First-principles data

Within r²SCAN ΔSCF on r²SCAN+rVV10 geometries, an Al atom (bonded to O and 2 C, and to O of the surface) of intact adsorbed AlMe2(OiPr) on amorphous Al₂O₃ with 7.2 OH groups/nm² (surface coverage 0.90 nm⁻²) (remark: its lab check passed, but had no case like this; one small patch, and a learned potential made the glass; the surface is metastable, as it has a lower form; a bond of the surface opens) is found to have a core-level Al 2p3/2 binding-energy shift (relative to the substrate's own line) of -0.59 eV, an initial-state part of the Al 2p3/2 shift (relative to the substrate's own line) of -0.76 eV and a final-state (screening) part of the Al 2p3/2 shift (relative to the substrate's own line) of 0.17 eV.